{"compound": "reaction Ru(C2H5)Cp(CO)2* → RuCp(CO)2* + C2H5* on Ru(0001) precovered with 7.5 CO per nm²", "system": "1.59 nm² cell", "method": "RPBE//rev-vdW-DF2", "transition-state level on the energy profile, with the gas-phase reactant as zero [eV]": 2.34, "TS energy shift, covered minus clean surface, gas-referenced [eV]": 2.04}